Simulation summary

According to r2SCAN+D3(BJ)-ATM, Y2H2O2SeS (Pm) has a mean electron effective mass of 2.19 m_e.
According to DFT-PBEsol, Sr2OIBr (Ima2) has a mean electron effective mass of 0.31 m_e.
At the MS-B86bl level, K2HfWO6 (Fm-3m) (remark: doubtful) shows a mean electron effective mass of 0.48 m_e.
According to DFT-PBEsol, Pb3HgSTe3 (Pm) has a mean electron effective mass of 0.43 m_e.
At the DFT (LDA) level, KTaF6 (Fm-3m) (remark: doubtful) shows a mean electron effective mass of 6.87 m_e.
According to DFT (LDA), B2Al2P3As (P3m1) has a mean electron effective mass of 0.28 m_e.
At the TASK level, Al2TeSe4 (I4/m) shows a mean electron effective mass of 0.70 m_e.
At the DFT (r2SCAN) level, HfZr2GeC4 (P3m1) shows a mean electron effective mass of 0.55 m_e.
At the hybrid DFT (HSE06) level, Ti2Sn2PtS10 (P-3m1) shows a mean electron effective mass of 0.90 m_e.
According to DFT (LDA), half-Heusler TiCoSb ((001) in-plane biaxial strain of +1.5%) (remark: doubtful) has a mean electron effective mass of 2.25 m_e.
According to r2SCAN+D3(BJ), AlFBrI (R3m) has a mean electron effective mass of 0.90 m_e.
At the r2SCAN-L level, SrCa2PbTe2Se2 (P2/m) (remark: doubtful) shows a mean electron effective mass of 0.34 m_e.
At the DFT (r2SCAN) level, Ba2CaSiO5 (P-42m) shows a mean electron effective mass of 0.43 m_e.
According to DFT (r2SCAN), Sr2YAuO6 (Fm-3m) (remark: doubtful) has a mean electron effective mass of 0.48 m_e.
According to DFT-PBEsol, YCd2PO6 (R-3) has a mean electron effective mass of 0.33 m_e.
At the PBEsol+D3(BJ) level, SrCO3 (R3m) shows a mean electron effective mass of 0.98 m_e.
At the r2SCAN+D3(BJ)-ATM level, Cs2GeF2Cl4 (I4/mmm) shows a mean electron effective mass of 0.76 m_e.
At the BEEF-vdW level, SrHfIrAl (F-43m) shows a mean electron effective mass of 0.80 m_e.
According to WC, BaYBS4 (C2/m) has a mean electron effective mass of 0.62 m_e.
At the WC level, MgY2HfO6 (R-3) shows a mean electron effective mass of 0.61 m_e.
At the hybrid DFT (HSE06) level, SrLiSF (P4/nmm) shows a mean electron effective mass of 0.53 m_e.
According to vdW-DF3-opt1, Ba2Bi2O2Se3 (C2/m) has a mean electron effective mass of 0.35 m_e.
According to AM05, GaAl2N2Sb (P21) has a mean electron effective mass of 0.27 m_e.
According to SCAN, PbB2SeS3 (C2) (remark: doubtful) has a mean electron effective mass of 1.08 m_e.
According to DFT-PBEsol, Rb2PdS2 (Immm) has a mean electron effective mass of 0.77 m_e.
At the DFT (r2SCAN) level, ThTl2F6 (P-62m) shows a mean electron effective mass of 0.58 m_e.
According to MS0, ordered Cs0.5Rb0.5CaAs (P4mm) has a mean electron effective mass of 0.26 m_e.
At the DFT-PBEsol level, ZnInGaTe4 (I-4) (remark: doubtful) shows a mean electron effective mass of 0.09 m_e.
According to vdW-DF-cx, AlInSi2O7 (C2) has a mean electron effective mass of 0.42 m_e.
At the DFT (r2SCAN) level, Cs2Rb3AgO2Te (Pmm2) shows a mean electron effective mass of 0.62 m_e.
At the TASK level, RaMg2TeS2 (Immm) shows a mean electron effective mass of 0.39 m_e.
According to HSE06+D3(BJ), TiPt2S6 (C2/m) (remark: doubtful) has a mean electron effective mass of 0.47 m_e.